Calculated properties

transition-state theory on optB88-vdW//r2SCAN+rVV10 (no better than guessing on published processes) gives the initial uptake of MoF6 with no inhibitor on bare Mo(110) versus aminated monoclinic HfO2(001), with 3.8 bridging NH2 and 3.8 bridging OH per nm² (precursor at 10 Pa) (remark: r2SCAN+rVV10 missed its lab check on sticking probabilities; first steps on ideal surfaces, not a film's selectivity; the limits are for a further step that takes 1 s or no time; the slab has a lower form; this approach missed its lab check on selectivity; uptake on Mo(110) may be too high) a lower limit of log10 of the uptake rate on Mo(110) over that on nitrided HfO2 (400 °C) of 0.1, a lower limit of log10 of the uptake rate on Mo(110) over that on nitrided HfO2 (550 °C) of 0.4, a upper limit of log10 of the uptake rate on Mo(110) over that on nitrided HfO2 (400 °C) of 2.1 and a upper limit of log10 of the uptake rate on Mo(110) over that on nitrided HfO2 (550 °C) of 2.4.